DFT results

Within r²SCAN+rVV10, La-doped m-Hf₀.₅Zr₀.₅O₂ (P21/c), 6.25 cat% La, with 1.56% compensating O vacancies (on a (111) polar-phase template at +2% epitaxial strain, in its own energetically favored orientation, one Hf₁₅Zr₁₅La₂O₆₃ quasirandom configuration) is found to have an effective coordination of La atoms of 6.1, an average length of bonds to La of 2.373 angstrom, an effective coordination of Hf atoms of 6.6, an average length of bonds to Hf of 2.126 angstrom, an effective coordination of Zr atoms of 6.6 and an average length of bonds to Zr of 2.138 angstrom.